Ca₁₀O₂₆P₆ (No. 147) by HSE06 => calculated energy gap 5.08 eV
Ge₃Ni₃O₁₂V₂ (No. 24) by r2SCAN+U => bulk modulus B0 186 GPa
In₂O₅Pb (No. 63) by r²SCAN => E_f -1.47 eV/atom
half-Heusler LiNZn, (110) surface plane by r²SCAN => ionisation energy 3.57 eV
Al₂Ba₂GeO₃ (No. 155) by r²SCAN => density ρ 4.61 g/cm³, decomposition energy ΔEd (compound minus competing phases) 127 meV/atom, cohesive energy 5.23 eV/atom
BaCu (No. 194) by PBEsol => volume per atom 33.5 Å3/atom
Al₂BaO₆Th (No. 2), (001) surface plane by the study of adsorption in HSE06+D4 (starting from r2SCAN's structures) => E_ads(F) from HSE06+D4 2.26 eV
FH₂O₇SbSrTe (No. 14) by r²SCAN => volume per atom 12.4 Å3/atom
BiHgO2Cl (C2/c) by HSE06 => calculated energy gap 3.05 eV
BeC₅Y₆ (No. 193) by r2SCAN+rVV10 => magnetic moment per atom 0.00 μB/atom
CuIr₃ (No. 194), no spin by r²SCAN => E_f 0.21 eV/atom
BaBeF₄O₂Si (No. 4) by r²SCAN => volume per atom 14.5 Å3/atom